formula, system, functional, remark, result
gaseous Si(nPr)(OMe)2⁺, "singlet, cation of: dimethoxo(propyl)silicon", ωB97X-D3(BJ), -, Hirshfeld charge on the Si atom 0.72 e; Hirshfeld charge on the propyl ligand 0.22 e; Hirshfeld charge on each methoxo ligand 0.04 e
gaseous Si(NiPr2)⁻, "triplet, anion of: (diisopropylamido)silicon", ωB97X-D3(BJ), a ground state's spin is unsure; more diffuse functions might bind the anion more, Hirshfeld charge on the Si atom -0.54 e; Hirshfeld charge on the diisopropylamido ligand -0.46 e; Hirshfeld spin population on the Si atom 1.61; Hirshfeld spin population on the diisopropylamido ligand 0.39
gaseous SiH3(OCH2CF3), "name: (2,2,2-trifluoroethoxy)silane", ωB97X-D3(BJ), -, "Hirshfeld charge on the Si atom 0.39 e; Hirshfeld charge on each lone H on the central Si -0.07 e; Hirshfeld charge on the 2,2,2-trifluoroethoxo ligand -0.17 e"
gaseous SiCl2(NH3)⁺, "doublet, cation of: amminedichlorosilicon", ωB97X-D3(BJ), -, Hirshfeld charge on the Si atom 0.45 e; Hirshfeld charge on each Cl atom 0.01 e; Hirshfeld charge on the ammine ligand 0.53 e; Hirshfeld spin population on the Si atom 0.69; Hirshfeld spin population on each Cl atom 0.12; Hirshfeld spin population on the ammine ligand 0.08
gaseous SiEt4, name: tetraethylsilane, ωB97X-D3(BJ), -, Hirshfeld charge on the Si atom 0.37 e; Hirshfeld charge on each ethyl ligand -0.09 e
gaseous Si(NH2)(NMe2)3⁺, "doublet, cation of: aminotris(dimethylamino)silane", ωB97X-D3(BJ), -, Hirshfeld charge on the Si atom 0.51 e; Hirshfeld charge on the amido ligand -0.03 e; least positive Hirshfeld charge on one dimethylamido ligand 0.03 e; most positive Hirshfeld charge on one dimethylamido ligand 0.25 e; Hirshfeld spin population on the Si atom 0.01; Hirshfeld spin population on the amido ligand 0.00
gaseous Si(vinyl)⁻, "triplet, anion of: vinylsilicon", ωB97X-D3(BJ), -, Hirshfeld charge on the Si atom -0.55 e; Hirshfeld charge on the vinyl ligand -0.45 e; Hirshfeld spin population on the Si atom 1.62; Hirshfeld spin population on the vinyl ligand 0.39
gaseous SiH2Ph⁺, "singlet, cation of: dihydrido(phenyl)silicon", ωB97X-D3(BJ), -, Hirshfeld charge on the Si atom 0.69 e; Hirshfeld charge on each lone H on the central Si 0.00 e; Hirshfeld charge on the phenyl ligand 0.31 e
gaseous SiMe(CF3), name: methyl(trifluoromethyl)silicon, ωB97X-D3(BJ), -, Hirshfeld charge on the Si atom 0.28 e; Hirshfeld charge on the methyl ligand -0.08 e; Hirshfeld charge on the trifluoromethyl ligand -0.20 e
gaseous SiF2(NH2)2, name: diaminodifluorosilane, ωB97X-D3(BJ), -, Hirshfeld charge on the Si atom 0.55 e; Hirshfeld charge on each F atom -0.21 e; Hirshfeld charge on each amido ligand -0.06 e
gaseous SiH2(OH2), name: aquadihydridosilicon, ωB97X-D3(BJ), -, Hirshfeld charge on the Si atom -0.03 e; least positive Hirshfeld charge on one lone H on the central Si -0.13 e; most positive Hirshfeld charge on one lone H on the central Si -0.12 e; Hirshfeld charge on the aqua ligand 0.29 e
gaseous SiH3(OiPr), name: isopropoxysilane, ωB97X-D3(BJ), -, Hirshfeld charge on the Si atom 0.37 e; Hirshfeld charge on each lone H on the central Si -0.09 e; Hirshfeld charge on the isopropoxo ligand -0.12 e
gaseous SiClI3, name: chlorotriiodosilane, ωB97X-D3(BJ), -, Hirshfeld charge on the Si atom 0.20 e; Hirshfeld charge on the Cl atom -0.09 e; Hirshfeld charge on each I atom -0.04 e
gaseous SiMe2(OH)⁺, "singlet, cation of: hydroxodimethylsilicon", ωB97X-D3(BJ), -, Hirshfeld charge on the Si atom 0.76 e; Hirshfeld charge on each methyl ligand 0.11 e; Hirshfeld charge on the hydroxo ligand 0.01 e
gaseous SiH3Cl, name: chlorosilane, ωB97X-D3(BJ), -, Hirshfeld charge on the Si atom 0.33 e; Hirshfeld charge on each H atom -0.07 e; Hirshfeld charge on the Cl atom -0.14 e
gaseous SiMeF3, name: trifluoro(methyl)silane, ωB97X-D3(BJ), -, Hirshfeld charge on the Si atom 0.59 e; Hirshfeld charge on the methyl ligand -0.02 e; Hirshfeld charge on each F atom -0.19 e
gaseous SiH(NHMe), name: hydrido(methylamido)silicon, ωB97X-D3(BJ), -, Hirshfeld charge on the Si atom 0.16 e; Hirshfeld charge on the lone H on the central Si -0.11 e; Hirshfeld charge on the methylamido ligand -0.04 e
gaseous SiH(OMe)3, name: trimethoxysilane, ωB97X-D3(BJ), -, Hirshfeld charge on the Si atom 0.50 e; Hirshfeld charge on the lone H on the central Si -0.08 e; Hirshfeld charge on each methoxo ligand -0.14 e
gaseous SiH3Et, name: ethylsilane, ωB97X-D3(BJ), -, Hirshfeld charge on the Si atom 0.30 e; Hirshfeld charge on each lone H on the central Si -0.08 e; Hirshfeld charge on the ethyl ligand -0.07 e
gaseous SiMeI, name: iodo(methyl)silicon, ωB97X-D3(BJ), -, Hirshfeld charge on the Si atom 0.22 e; Hirshfeld charge on the methyl ligand -0.10 e; Hirshfeld charge on the I atom -0.12 e
gaseous SiEt(OMe)2, name: ethyldimethoxosilicon, ωB97X-D3(BJ), -, Hirshfeld charge on the Si atom 0.35 e; Hirshfeld charge on the ethyl ligand -0.06 e; least positive Hirshfeld charge on one methoxo ligand -0.15 e; most positive Hirshfeld charge on one methoxo ligand -0.14 e; Hirshfeld spin population on the Si atom 0.69; Hirshfeld spin population on the ethyl ligand 0.12
gaseous SiH2(OH)⁻, "singlet, anion of: dihydrido(hydroxo)silicon", ωB97X-D3(BJ), -, Hirshfeld charge on the Si atom -0.32 e; Hirshfeld charge on each lone H on the central Si -0.19 e; Hirshfeld charge on the hydroxo ligand -0.30 e
gaseous SiPhCl3, name: trichloro(phenyl)silane, ωB97X-D3(BJ), -, Hirshfeld charge on the Si atom 0.36 e; Hirshfeld charge on the phenyl ligand -0.04 e; Hirshfeld charge on each Cl atom -0.11 e
gaseous SiCl(OH)3⁺, "doublet, cation of: chlorotrihydroxysilane", ωB97X-D3(BJ), -, Hirshfeld charge on the Si atom 0.66 e; Hirshfeld charge on the Cl atom 0.26 e; least positive Hirshfeld charge on one hydroxo ligand -0.02 e; most positive Hirshfeld charge on one hydroxo ligand 0.12 e; Hirshfeld spin population on the Si atom 0.01; Hirshfeld spin population on the Cl atom 0.61